First-principles data

Calculations on a 5-layer stack of BN in Ab Ca Bc Ab Ba stacking (stacking listed bottom to top, anions in uppercase) with LDA (remark: not checked against measurements; the LDA lacks long-range dispersion) yield a layer-layer binding energy per vdW interface of 10.22 meV Å⁻².
With LDA, we obtain for 4L MoS2 (AbA/BcB/CbC/BcB) (stacking listed bottom to top, anions in uppercase) (remark: not checked against measurements; the LDA lacks long-range dispersion) a layer-layer binding energy per vdW interface of 12.82 meV Å⁻².
With r²SCAN+rVV10, we obtain for 5L-WSe2 in the AbA/CaC/AcA/CbC/BcB stacking configuration (stacking listed bottom to top, anions in uppercase) (remark: not checked against measurements) a layer-layer binding energy per vdW interface of 22.21 meV Å⁻², an electrostatic potential step Δφ across the slab (vacuum above minus below) of -0.7 mV and an out-of-plane 2D polarization (positive upward) of -0.006 pC/m.
Calculations on a van der Waals stack of 5 WS2 sheets in the order AbA, BcB, AbA, BaB, AbA (stacking listed bottom to top, anions in uppercase) with LDA (remark: not checked against measurements; the LDA lacks long-range dispersion) yield a layer-layer binding energy per vdW interface of 12.38 meV Å⁻².
Calculations on a 4-layer MoSe2 slab with stacking order AbA BcB CaC AbA (stacking listed bottom to top, anions in uppercase) with r²SCAN+rVV10 (remark: not checked against measurements) yield a layer-layer binding energy per vdW interface of 21.70 meV Å⁻².